Q: What does r²SCAN give for La6Rh5 (space group Amm2)?
A: The shear modulus is 15 GPa and the Young's modulus is 41 GPa.

Task: estimate the r²SCAN result for Cs2Sc18S21 (space group P-62m).
Answer: shear modulus 41 GPa and Young's modulus 102 GPa